At the GGA-PBEsol level, MoCuZn (space group P4mm) shows a ΔE$_f$ of 0.11 eV per atom.
According to HSE, K2CaH3F (space group Immm) (+0.5% biaxial strain in the (001) plane) has a lowest optical phonon frequency at Γ (imaginary shown as negative) of 60.65 1/cm.
At the GGA-PBEsol level, PtCoZnGa (space group F-43m) (remark: not the ground state) shows a DOS near E$_F$ (about ±0.2 eV) of 0.481 states/eV per atom, an average band velocity magnitude at E$_F$ of 4.473 10⁵ m/s, a spin polarization near E$_F$ of 35.74 %, an elastic stiffness constant C$_{11}$ of 177.1 GPa, an elastic stiffness constant C$_{12}$ of 198.6 GPa and an elastic stiffness constant C$_{44}$ of 90.52 GPa.
At the GGA-PBEsol level, VTiSi$_2$C$_4$ (space group P3m1) shows a ΔE$_f$ of -0.06 eV per atom.